Simulation summary

r²SCAN gives the (100) surface of TaNiGa in I4mm (11.4 Å film) a mean nearest-neighbour distance of 2.492 Å, a separation of the film's two opposite outermost atomic planes of 9.900 Å and a shortest nearest-neighbor distance of 2.401 Å.
vdW-DF2 predicts that a (010)-oriented Ag7Zn2Ga2 surface in Imm2, No. 44 (5.9 Å slab) has a work function φ of 4.57 eV.
HISS predicts that a (11-20)-oriented CaMg2PBi surface in P3m1, No. 156 (8.9 Å slab) has a VBM depth below vacuum of 4.66 eV.
mBEEF gives HfBiTe in R-3m, No. 166 an electronic DOS in a window of about ±0.2 eV centered on the Fermi energy of 0.437 states/eV per atom.
GGA-PBEsol predicts that TaCo4Ga3 in I4/mmm, No. 139 has a volume of 12.1 Å³/atom.
GGA-PBEsol predicts that LiCr2IO6 in R3, No. 146 has a volume of 10.6 Å³/atom.
r2SCAN+rVV10 predicts that Mn incorporated on the Mg sublattice (Mn_Mg) (4-fold site) in majindeite (Mg2Mo3O8) (1 out of 4) has a total magnetization of the cell of 5 μ_B.
LDA gives a (110)-oriented Li2CdGeS4 surface in Pmn21, No. 31 (10.2 Å slab) a VBM depth below vacuum of 6.08 eV.
MACE-MPA-0 (machine-learned potential) predicts that a neutral Zr vacancy (V_Zr) (next to 4 Ag and 8 Zr) in HfZr4Ag in P4/mmm, No. 123 (vs. pure elements, 24 atoms/cell) has an energy of formation of 2.09 eV.
GGA-PBEsol predicts that a (100)-oriented Fe4CoPt3 surface in I4/mmm, No. 139 (3.8 Å slab) has an E_surf of 2.53 J m⁻².
r²SCAN predicts that a neutral Zn-on-Hg antisite (site 2 of 2) in Cd5Hg2ZnS8 in Cm (48-atom cell) has a mean outward NN displacement Δr around the defect of -0.188 Å and a greatest distance moved by any host atom of 0.213 Å.
r²SCAN predicts that a (10-10)-oriented La3RhPt2Sn3 surface in P-62m, No. 189 (19.7 Å slab) has an E_surf of 1.15 J m⁻².
r²SCAN predicts that a (100)-oriented BeZn4Se3Te2 surface in Imm2, No. 44 (4.0 Å slab) has an E_surf of 0.29 J m⁻².
LDA gives Ga3P2As in Pmn21, No. 31 a computed largest energy gap near the Fermi level of 0.971 eV and a computed gap between the highest occupied and lowest unoccupied levels of 0.971 eV.
HSE gives a neutral Ca antisite on the Mg site (Ca_Mg) in Ca2Mg2CuP3 in P63/mmc, No. 194 (48-atom simulation cell) (remark: doubtful) a computed largest energy gap near the Fermi level of 1.169 eV.
r²SCAN gives a neutral Al vacancy (V_Al) in Sc4Ag2ZnAl in R-3m, No. 166 (32-atom simulation cell) a greatest distance moved by any host atom of 0.099 Å.
r²SCAN gives a neutral Sb vacancy in SrAu4Sb in F-43m (24-atom cell, from the pure elements) an energy of formation of 0.00 eV.
GGA-PBEsol predicts that neutral Ar in an interstitial position (Ar_i) in Nb2GaN in P63/mmc, No. 194 (32-atom simulation cell) has an electronic DOS in a window of about ±0.4 eV centered on the Fermi energy of 0.478 states/eV per atom.
rSCAN predicts that a (010)-oriented Si2GeN4 surface in P21/m, No. 11 (5.9 Å slab) has a VBM depth below vacuum of 6.44 eV.
vdW-DF3-opt2 predicts that Sc2SbAsO8 in P-1, No. 2 has a computed E_gap of 1.81 eV.
GGA-PBEsol predicts that In incorporated on the Zn sublattice (In_Zn) in Zn2MnPN4 in Fmm2, No. 42 (1 out of 8) (remark: doubtful) has a total magnetization of the cell of 0.000 μ_B and a maximum local spin moment of 3.396 μ_B.
GGA-PBEsol gives BaMgBiH in P4/nmm, No. 129 a bulk modulus K of 33 GPa.
r²SCAN predicts that a (11-20)-oriented Sc4PtCu2Al surface in R-3m, No. 166 (11.5 Å slab) has a work function φ of 3.69 eV.
HSE gives the (10-10) surface of TaIrRh in P63/mmc (3.8 Å film) an electronic DOS in a window of about ±0.2 eV centered on the Fermi energy of 0.624 states/eV per atom.
GGA-PBEsol gives a (100)-oriented ordered Cd0.2Zn0.8Se0.2Te0.8 surface in Imm2, No. 44 (8.6 Å slab) an E_surf of 0.33 J m⁻².
r²SCAN gives a neutral N vacancy (V_N) (4-fold site) in PdNi3N in Cm, No. 8 (vs. pure elements, 30 atoms/cell) an energy of formation of 0.59 eV.
SCAN+rVV10 gives an isolated sheet of HfNAt in Pmmn, No. 59 (2L) an EA of 3.84 eV.
HSE06+D3(BJ) gives an isolated sheet of RhTeCl in C2/m, No. 12 (3L) a VBM depth below vacuum of 6.02 eV.
GGA-PBEsol predicts that a neutral Zn-on-Cd antisite in MgCdZn2Se4 in Pmm2 (32-atom cell, from the pure elements) has an energy of formation of -0.18 eV.
TM gives Rb incorporated on the Ba sublattice (Rb_Ba) in BaLaZn2Si2 in P-3m1, No. 164 (doped with 25% rubidium) an electronic DOS in a window of about ±0.4 eV centered on the Fermi energy of 0.454 states/eV per atom.
HISS gives a (010)-oriented Ga2AlBAs4 surface in Cm, No. 8 (5.7 Å slab) a VBM depth below vacuum of 5.75 eV.
r²SCAN gives a sheet of SrCdAsI in R-3m (1 layer) (remark: doubtful: it includes the strain energy of another functional's geometry) a ΔE_f of -1.26 eV/atom.